Computed values

Pt (Fm-3m), ledge along [011] on the (100)-oriented surface, single-layer height, without reconstruction
functional: LDA on rescaled PBEsol geometries
remark: not checked against measurements; not converged with the slab's thickness or the k-mesh; fitted to a few narrow terraces
step-step repulsion coefficient A (in an energy per length of A/w² for terraces of width w): 704 meV Å

MoSi2, step along [001] on the (110) surface, C11b structure, unreconstructed, one layer high
functional: DFT (PBEsol)
remark: not checked against measurements; fitted to a few narrow terraces
step-step repulsion coefficient A (in an energy per length of A/w² for terraces of width w): 656 meV Å